Na₄U₃RuN₈ (R3̄m, rhombohedral); DFT-r2SCAN; average atomic basin volume of sodium from Bader analysis: 8.6 Å^3; average atomic basin volume of uranium from Bader analysis: 15.4 Å^3; average atomic basin volume of ruthenium from Bader analysis: 16.4 Å^3; average atomic basin volume of nitrogen from Bader analysis: 15.4 Å^3
InIrF₆ (C2/m, monoclinic); r2SCAN+rVV10; average atomic basin volume of indium from Bader analysis: 11.4 Å^3; average atomic basin volume of iridium from Bader analysis: 14.0 Å^3; average atomic basin volume of fluorine from Bader analysis: 13.2 Å^3
Cs₂CoFeS₄ (Fddd, orthorhombic); r2SCAN+rVV10; average atomic basin volume of cesium from Bader analysis: 37.2 Å^3; average atomic basin volume of cobalt from Bader analysis: 11.7 Å^3; average atomic basin volume of iron from Bader analysis: 11.4 Å^3; average atomic basin volume of sulfur from Bader analysis: 32.2 Å^3
NbVPd2 (P4/mmm); DFT-r2SCAN; average atomic basin volume of niobium from Bader analysis: 14.3 Å^3; average atomic basin volume of vanadium from Bader analysis: 11.1 Å^3; average atomic basin volume of palladium from Bader analysis: 17.6 Å^3
Y₂ThSi₄ (Immm, orthorhombic); DFT-r2SCAN; average atomic basin volume of yttrium from Bader analysis: 16.6 Å^3; average atomic basin volume of thorium from Bader analysis: 23.1 Å^3; average atomic basin volume of silicon from Bader analysis: 22.9 Å^3
Ba₂PdIrO₆ (I4/m, tetragonal); DFT-r2SCAN; average atomic basin volume of barium from Bader analysis: 21.9 Å^3; average atomic basin volume of palladium from Bader analysis: 14.9 Å^3; average atomic basin volume of iridium from Bader analysis: 10.6 Å^3; average atomic basin volume of oxygen from Bader analysis: 12.0 Å^3
LaFe2In (Pmma); DFT-r2SCAN; average atomic basin volume of lanthanum from Bader analysis: 23.8 Å^3; average atomic basin volume of iron from Bader analysis: 15.4 Å^3; average atomic basin volume of indium from Bader analysis: 28.4 Å^3
CaPd₄In₂Al (R3̄m, rhombohedral); DFT-r2SCAN; average atomic basin volume of calcium from Bader analysis: 13.0 Å^3; average atomic basin volume of palladium from Bader analysis: 21.6 Å^3; average atomic basin volume of indium from Bader analysis: 18.6 Å^3; average atomic basin volume of aluminum from Bader analysis: 7.7 Å^3
ScMgZn11 (C2/m); DFT-r2SCAN; average atomic basin volume of scandium from Bader analysis: 13.1 Å^3; average atomic basin volume of magnesium from Bader analysis: 5.5 Å^3; average atomic basin volume of zinc from Bader analysis: 16.3 Å^3
Ga₂GeV₁₂S₂₄ (Imm2, orthorhombic); DFT-r2SCAN; average atomic basin volume of gallium from Bader analysis: 12.7 Å^3; average atomic basin volume of germanium from Bader analysis: 13.6 Å^3; average atomic basin volume of vanadium from Bader analysis: 9.3 Å^3; average atomic basin volume of sulfur from Bader analysis: 22.5 Å^3
Au₄Zn₄Sn (I4/m, tetragonal); DFT-r2SCAN; average atomic basin volume of gold from Bader analysis: 21.6 Å^3; average atomic basin volume of zinc from Bader analysis: 12.4 Å^3; average atomic basin volume of tin from Bader analysis: 21.6 Å^3
Ag2ZnSnS4 (I-42m); DFT-r2SCAN; average atomic basin volume of silver from Bader analysis: 22.2 Å^3; average atomic basin volume of zinc from Bader analysis: 13.5 Å^3; average atomic basin volume of tin from Bader analysis: 18.6 Å^3; average atomic basin volume of sulfur from Bader analysis: 26.7 Å^3
Na₂CdGeF₈ (Cmmm, orthorhombic); DFT-r2SCAN; average atomic basin volume of sodium from Bader analysis: 8.1 Å^3; average atomic basin volume of cadmium from Bader analysis: 16.2 Å^3; average atomic basin volume of germanium from Bader analysis: 5.4 Å^3; average atomic basin volume of fluorine from Bader analysis: 15.7 Å^3
Ta₂Te₃ (P2₁/m, monoclinic); r2SCAN+rVV10; average atomic basin volume of tantalum from Bader analysis: 16.6 Å^3; average atomic basin volume of tellurium from Bader analysis: 32.7 Å^3
Ni2InGa5 (Immm); DFT-r2SCAN; average atomic basin volume of nickel from Bader analysis: 14.2 Å^3; average atomic basin volume of indium from Bader analysis: 20.2 Å^3; average atomic basin volume of gallium from Bader analysis: 15.4 Å^3
Mn₂PdCuSb₂ (R3m, rhombohedral); DFT-r2SCAN; average atomic basin volume of manganese from Bader analysis: 13.8 Å^3; average atomic basin volume of palladium from Bader analysis: 20.3 Å^3; average atomic basin volume of copper from Bader analysis: 15.3 Å^3; average atomic basin volume of antimony from Bader analysis: 26.7 Å^3
Ca2NiMnO6 (P312); r2SCAN+U; average atomic basin volume of calcium from Bader analysis: 12.1 Å^3; average atomic basin volume of nickel from Bader analysis: 6.8 Å^3; average atomic basin volume of manganese from Bader analysis: 6.6 Å^3; average atomic basin volume of oxygen from Bader analysis: 14.4 Å^3
FeTa2S5 (Cmcm); r2SCAN+rVV10; average atomic basin volume of iron from Bader analysis: 11.2 Å^3; average atomic basin volume of tantalum from Bader analysis: 12.0 Å^3; average atomic basin volume of sulfur from Bader analysis: 24.5 Å^3
CuAg₂In₄ (C2/m, monoclinic); DFT-r2SCAN; average atomic basin volume of copper from Bader analysis: 15.7 Å^3; average atomic basin volume of silver from Bader analysis: 20.1 Å^3; average atomic basin volume of indium from Bader analysis: 23.0 Å^3
Y₈Ge₃AsS₄ (R3̄m, rhombohedral); DFT-r2SCAN; average atomic basin volume of yttrium from Bader analysis: 15.7 Å^3; average atomic basin volume of germanium from Bader analysis: 33.4 Å^3; average atomic basin volume of arsenic from Bader analysis: 32.7 Å^3; average atomic basin volume of sulfur from Bader analysis: 29.3 Å^3
double perovskite Cs₂AgAuCl₆ (I4/mmm, tetragonal); r2SCAN+rVV10; average atomic basin volume of cesium from Bader analysis: 37.1 Å^3; average atomic basin volume of silver from Bader analysis: 17.5 Å^3; average atomic basin volume of gold from Bader analysis: 18.6 Å^3; average atomic basin volume of chlorine from Bader analysis: 29.0 Å^3
vacancy-ordered double perovskite Cs₂SnBr₆; r2SCAN+rVV10; average atomic basin volume of cesium from Bader analysis: 37.2 Å^3; average atomic basin volume of tin from Bader analysis: 14.5 Å^3; average atomic basin volume of bromine from Bader analysis: 37.3 Å^3
Sr2MnPaO6 (I4/mmm); r2SCAN+U; average atomic basin volume of strontium from Bader analysis: 17.7 Å^3; average atomic basin volume of manganese from Bader analysis: 7.6 Å^3; average atomic basin volume of protactinium from Bader analysis: 14.8 Å^3; average atomic basin volume of oxygen from Bader analysis: 14.2 Å^3
Ac₂Ti₂O₇ (Cmc2₁, orthorhombic); DFT-r2SCAN; average atomic basin volume of actinium from Bader analysis: 20.4 Å^3; average atomic basin volume of titanium from Bader analysis: 7.0 Å^3; average atomic basin volume of oxygen from Bader analysis: 13.1 Å^3